Calculated properties

BaFe2O4 [Cmc21]
functional: r2SCAN meta-GGA
maximum local magnetic moment: 3.48 μ_B
magnetisation μ0M: 0.00 T
magnetic energy difference ΔE = E_other − EFM (lowest-energy other order): -451.8 meV per magnetic atom
experiment: ordered moment 4.58 μB (for Fe)

tetragonal WCs2Cl6 [I4/mmm]
functional: r2SCAN+rVV10
maximum local magnetic moment: 1.17 μ_B
magnetisation μ0M: 0.00 T

tetragonal CoF4 [I4/mmm]
functional: r2SCAN+U
remark: the magnetic order is undecided
maximum local magnetic moment: 2.37 μ_B
magnetisation μ0M: 0.00 T
abs(P(EF)): 0.0 %
magnetic energy difference ΔE = E_other − EFM (lowest-energy other order): -1 meV per magnetic atom

tetragonal PdCoK2F6 [P4/m]
functional: r2SCAN+U
maximum local magnetic moment: 2.58 μ_B
magnetisation μ0M: 0.00 T
magnetic energy difference ΔE = E_other − EFM (lowest-energy other order): -165 meV per magnetic atom

Ba2CuNbO6 [Fm-3m]
functional: r2SCAN meta-GGA
maximum local magnetic moment: 0.97 μ_B
magnetisation μ0M: 0.00 T
magnetic energy difference ΔE = E_other − EFM (lowest-energy other order): -107 meV per magnetic atom

tetragonal Fe4ZrP2 [P42/mnm]
functional: GGA-PBEsol
remark: the magnetic order is undecided
maximum local magnetic moment: 0.26 μ_B
magnetisation μ0M: 0.14 T
abs(P(EF)): 10 %
magnetic energy difference ΔE = E_other − EFM (lowest-energy other order): 2 meV per magnetic atom

trigonal CrSeCl [P3m1]
functional: r2SCAN+rVV10
maximum local magnetic moment: 2.93 μ_B
magnetisation μ0M: 0.54 T
magnetic energy difference ΔE = E_other − EFM (lowest-energy other order): 1 meV per magnetic atom

rhombohedral ZrCoF6
functional: r2SCAN+U
maximum local magnetic moment: 2.66 μ_B
magnetisation μ0M: 0.00 T
magnetic energy difference ΔE = E_other − EFM (lowest-energy other order): -1 meV per magnetic atom

monoclinic FeCrSc2Si2 [P21/m]
functional: r2SCAN meta-GGA
maximum local magnetic moment: 3.00 μ_B
magnetisation μ0M: 0.00 T
abs(P(EF)): 0.0 %
magnetic energy difference ΔE = E_other − EFM (lowest-energy other order): -164 meV per magnetic atom

rhombohedral FeNi2SbO6 [R3]
functional: r2SCAN+U
maximum local magnetic moment: 3.95 μ_B
magnetisation μ0M: 0.55 T
magnetic energy difference ΔE = E_other − EFM (lowest-energy other order): -41.2 meV per magnetic atom

K4Co3FeO8 [P1]
functional: r2SCAN+U
maximum local magnetic moment: 3.64 μ_B
magnetisation μ0M: 0.05 T
magnetic energy difference ΔE = E_other − EFM (lowest-energy other order): -283 meV per magnetic atom

ScHf2V2F15 [R3c]
functional: r2SCAN+U
remark: the magnetic order is undecided
maximum local magnetic moment: 2.27 μ_B
magnetisation μ0M: 0.00 T
magnetic energy difference ΔE = E_other − EFM (lowest-energy other order): -1 meV per magnetic atom